The (100) surface of AlB2N3 in Imm2 (6.8 Å film) was studied in DFT-LDA (remark: doubtful: it includes the strain energy of another functional's geometry), where its surface energy σ equals 2.18 J m-2.
The (010) surface of ordered In₀.₇₅Ga₀.₂₅As₀.₅Sb₀.₅ in Cm (4.4 Å thin film) was studied in PET-MAD-S 1.6 (machine-learned potential), where its surface energy σ equals 0.44 J m-2.
The (010) surface of baddeleyite-type TaNO (7.6 Å thin film) was studied in DFT (PBE), where its surface energy σ equals 2.94 J m-2.
The (101̄0) surface of Pb1 S2 Sn1 in R3̄m (6.0 Å thin film) was studied in MACE-MPA-0 (machine-learned potential), where its surface energy σ equals 0.27 J m-2.
Within DFT (PBE), the (101̄0) surface of hcp Hf in P6₃/mmc (16.6 Å thin film) is found to have a surface energy σ of 1.87 J m-2.
Within DFT (PBE), the (100) surface of ordered Ga₀.₅Al₀.₅P in P4̄m2 (9.7 Å thin film) is found to have a surface energy σ of 0.83 J m-2.
The (110) surface of zincblende HgTe (4.7 Å thin film) was studied in optB88-vdW (remark: doubtful: it includes the strain energy of another functional's geometry), where its surface energy σ equals 0.27 J m-2.
The (010) surface of ordered NbAs₀.₇₅P₀.₂₅ in Cm (3.4 Å thin film) was studied in PET-OMAD-S (machine-learned potential), where its surface energy σ equals 2.03 J m-2.
The (100) surface of Nb2W3Mo2 in C2/m (14.8 Å film) was studied in DFT (r2SCAN) (remark: doubtful: it includes the strain energy of another functional's geometry), where its surface energy σ equals 3.26 J m-2.
The (100) surface of CaFe2PAs in I4mm (5.8 Å film) was studied in DFT (PBE) (remark: doubtful), where its surface energy σ equals 1.63 J m-2.
Within DFT (PBEsol), the (101̄0) surface of Hf2 S1 in P6₃/mmc (8.7 Å thin film) is found to have a surface energy σ of 2.24 J m-2.
The (100) surface of ordered Ba₀.₈Sr₀.₂ in I4/m (10.8 Å thin film) was studied in PET-MAD-S 1.6 (machine-learned potential), where its surface energy σ equals 0.36 J m-2.
Within WC, the (111) surface of Au3 Cu1 in Pm3̄m (9.2 Å thin film) (remark: doubtful: it includes the strain energy of another functional's geometry) is found to have a surface energy σ of 1.08 J m-2.
The (110) surface of Ge2 N2 O1 in Cmc2₁ (19.7 Å thin film) was studied in DFT (PBEsol), where its surface energy σ equals 1.41 J m-2.
The (11-20) surface of Li4SSe in R-3m (4.2 Å film) was studied in revTPSS (remark: doubtful: it includes the strain energy of another functional's geometry), where its surface energy σ equals 0.44 J m-2.
The (010) surface of Mo1 P2 in Cmc2₁ (22.3 Å thin film) was studied in DFT (r2SCAN), where its surface energy σ equals 1.38 J m-2.
The (010) surface of Sb2 Se5 Sn2 in Cm (8.9 Å thin film) was studied in DFT (r2SCAN) (remark: doubtful: it includes the strain energy of another functional's geometry), where its surface energy σ equals 0.21 J m-2.
Within DFT (PBE), the (112̄0) surface of α-GeTe in R3m (4.2 Å thin film) is found to have a surface energy σ of 0.17 J m-2.
Within DFT-LDA, the (100) surface of ordered Zr₀.₅Ti₀.₅Si in Pmn2₁ (5.5 Å thin film) (remark: doubtful: it includes the strain energy of another functional's geometry) is found to have a surface energy σ of 2.20 J m-2.
Within DFT (PBEsol), the (001) surface of Pd1 Pt1 Te4 in P2₁/c (6.6 Å thin film) is found to have a surface energy σ of 0.35 J m-2.
Within EAM (force field), the (0001) surface of Co3 Ta1 in R3̄m (10.3 Å thin film) is found to have a surface energy σ of 2.04 J m-2.
The (100) surface of ordered In₀.₆Ga₀.₄P in I4̄m2 (8.2 Å thin film) was studied in DFT (r2SCAN) (remark: doubtful: it includes the strain energy of another functional's geometry), where its surface energy σ equals 0.75 J m-2.
Within PW91, the (010) surface of ordered WGe₀.₅Si₁.₅ in Amm2 (4.6 Å thin film) (remark: doubtful: it includes the strain energy of another functional's geometry) is found to have a surface energy σ of 1.96 J m-2.
Within EAM (force field), the (110) surface of Fe2 Ni1 Pt1 in Pmmm (4.2 Å thin film) is found to have a surface energy σ of 2.13 J m-2.